Simulation summary

3C-CSi (space group F4̄3m), H substitutional on C, defect charge of +3
functional: DFT-HSE06
remark: from a small supercell, whose images affect the defect strongly; rough, as an atom is too loosely held to be harmonic
spring constant for stretching between hydrogen and the closest silicon atom: -1.0 eV/Å²
H–Si stretching force constant for the 2nd to 4th nearest Si atoms: -2.0 eV/Å²